First-principles data

compound  space group  case  method  result
ordered Sc0.25In0.25Al0.5N  I-4, tetragonal  substitutional Cd impurity at the Al site (site 1 of 2), doped with 12.5% cadmium and biaxially strained by -1% in the (001) plane  PBEsol  M_tot per cell 0.998 Bohr magnetons; maximum local spin moment 0.126 Bohr magnetons
(100) tetragonal potassium bifluoride surface  -  5.6 Å slab  LDA  ionization potential 8.8 eV